Calculated properties

Q: What does r2SCAN+rVV10 give for SnSe in P3m1 (on the lattice of GeSe)?
A: The average distance from each atom to its closest neighbor is 2.683 angstrom and the avg. NN distance at the Sn site (3 neighbors) is 2.683 angstrom.

Q: What does HSE06+BSE give for rutile HfO2 (under biaxial strain of -2% in the (001) plane)?
A: The binding energy E_b of the lowest-energy direct exciton is 0.403 eV and the refractive index at 589 nm including excitonic effects is 2.160.
Experimentally, unstrained HfO2 (phase not stated) has a refractive index of 2.122 (at 589 nm).

Task: estimate the optB88-vdW result for tetragonal FeRh2Ti3 in P4/mmm, no. 123 (remark: doubtful).
Answer: D(E) averaged from about 0.2 eV below to about 0.2 eV above E_F 0.936 states/eV per atom

Q: What does TM give for ZrPtGe in P-6m2?
A: The calculated bandgap energy is 0.00 eV.

Task: estimate the DFT-PBEsol result for monoclinic F6InSb in C2/m, no. 12.
Answer: E_f -2.36 eV atom⁻¹

Q: What does rVV10 give for monoclinic Cr2I6Pb in C2/m, no. 12 (remark: without LO-TO splitting)?
A: The top zone-centre optical mode is 186 cm^-1.

Q: What does DFT (r2SCAN) give for trigonal CuMg2Pt3 in P-3m1, no. 164?
A: The E_f is -0.44 eV atom⁻¹.

Q: What does DFT (r2SCAN) give for trigonal As2Ca2Sr in P-3m1, no. 164 (under biaxial strain of +1.2% in the (0001) plane)?
A: The ε(0) is 13.4.

Task: estimate the DFT-PBEsol result for Cs4RbCuO2Te in P4/mmm (remark: doubtful).
Answer: orientationally averaged effective hole mass (harmonic average) 2.099 m₀

Task: estimate the hybrid DFT (HSE06) result for tetragonal Cu2KSbSe4 in I-42m, no. 121 (remark: without LO-TO splitting).
Answer: top zone-centre optical mode 254 cm^-1

Q: What does DFT-PBEsol give for tetragonal AgAu3Ni2 in P4/mmm, no. 123?
A: The elastic stiffness c13 is 168.9 GPa, the elastic stiffness c33 is 182.6 GPa, the elastic stiffness c44 is 76.19 GPa, the max. atomic spin moment m_s is 0.059 μB, the VRH Poisson's ratio is 0.408 and the longitudinal wave speed c_L in a polycrystal is 3.784 km/s.

Task: estimate the r2SCAN+rVV10 result for triclinic F2NiO2 in P-1, no. 2 (-2.4% [010] uniaxial strain).
Answer: maximum first-shell bond length around fluorine 1.948 angstrom and mean lateral strain ε_lat 0.668 %

Task: estimate the PET-OMat-S (machine-learned potential) result for ilmenite-type MnNiO3 in R-3, no. 148 (under biaxial strain of -3% in the (0001) plane).
Answer: strain-induced change in total energy 20.06 meV atom⁻¹ and ⟨σ_∥⟩ (tension positive) -11.16 GPa

Task: estimate the sX-LDA result for LuSi2NbO8 in I-4m2.
Answer: calculated smallest valence-to-conduction band gap at the same k-point 4.332 eV

Q: What does DFT (r2SCAN) give for orthorhombic BeCd4Te5 in Imm2, no. 44?
A: The E_f is -0.52 eV atom⁻¹.

Q: What does DFT-PBEsol give for wolframite-type MoNiO4 (+2.4% [100] uniaxial strain) (remark: not the ground state)?
A: The lowest Γ-point phonon frequency excluding acoustic modes (imaginary reported as negative) is 111.7 cm^-1.